We ran PBEsol on Zn₃HgS₂Se₂ in Cm, no. 8 and found that its calculated direct gap E_g,dir is 0.567 eV.